Calculated properties

Crystal; Space group; System; Method; Result
ordered Ba0.2Sr0.8O; #12; selenium dopant on an oxygen site (next to 2 Ba and 4 Sr), 4% Se substitution; HSE06; "a 12.38 angstrom; cell parameter along the b axis 3.734 angstrom; lattice constant c 9.178 angstrom; mean dopant–neighbour distance over the 6 closest atoms 2.896 angstrom; change in cell volume per atom 3.006 %"
ordered Si0.5Ge0.5; #12; -; PBEsol; "a 13.04 angstrom; cell parameter along the b axis 3.933 angstrom; lattice constant c 6.795 angstrom; crystallographic density Dx 3.901 g/cc; mean distance to the closest neighbouring atom 2.382 angstrom; conventional unit-cell parameter β 100.1 deg"
S4Sn3Te4Ti; #12; phosphorus dopant on a sulfur site, 1 out of 12; r²SCAN; "a 12.78 angstrom; cell parameter along the b axis 8.722 angstrom; lattice constant c 7.200 angstrom; mean dopant–neighbour distance over the 3 closest atoms 2.555 angstrom; change in cell volume per atom -0.291 %"
Ga5Al2P4As3; R3m; Cd substituting for Al (next to 1 As and 3 P), 1 in 6; r²SCAN; "a 3.939 angstrom; lattice constant c 67.42 angstrom; mean dopant–neighbour distance over the 4 closest atoms 2.541 angstrom; change in cell volume per atom 0.959 %"
CaScS2; R-3m; -; r²SCAN; "a 3.806 angstrom; lattice constant c 19.09 angstrom"
MgCu2; P63/mmc; -; r²SCAN; "a 4.926 angstrom; lattice constant c 8.013 angstrom"
HfTi2In; P4/mmm; Zn substituting for In, 1 in 8; r²SCAN; "a 4.243 angstrom; lattice constant c 4.204 angstrom; mean dopant–neighbour distance over the 12 closest atoms 2.947 angstrom; change in cell volume per atom -1.198 %"
ScS; P63/mmc; -; r²SCAN; "a 3.641 angstrom; lattice constant c 12.37 angstrom"